* BN (F-43m, cubic), (111)[1-10] shear loading, all other σ_ij = 0: r²SCAN length of the most stretched B–N bond at 17.5% shear strain 1.598 Å, length of the most stretched B–N bond at 21% shear strain 1.615 Å, length of the most stretched B–N bond at 24.5% shear strain 1.635 Å, length of the most stretched B–N bond at 28% shear strain 1.660 Å, length of the most stretched B–N bond at 28.9% shear strain 1.691 Å, length of the most stretched B–N bond at 29.3% shear strain 1.709 Å
* AlN (P6_3mc, hexagonal), ordered substitutional alloy with B occupying 1/8 of the Al sites, hexagonal wurtzite, P3m1-symmetric Al7BN8 cell with no net charge, stretched along [0001], free of lateral and shear stress: r²SCAN d(B–N) of the most stretched bond at tensile strain ε = 8.1% 1.861 Å, d(B–N) of the most stretched bond at tensile strain ε = 8.8% 1.969 Å